Simulation summary

CdBeS2 (space group Pna21) by HSE06 hybrid DFT → average volume per atom 19 Å^3/atom
La6N5 (space group R-3m) by r2SCAN+rVV10 → average volume per atom 20 Å^3/atom
Cs2RbAg3P2 (space group R-3m) by r2SCAN+rVV10 → average volume per atom 30 Å^3/atom
Ba2Zn3F10 (space group C2/m) by r2SCAN+rVV10 → average volume per atom 13 Å^3/atom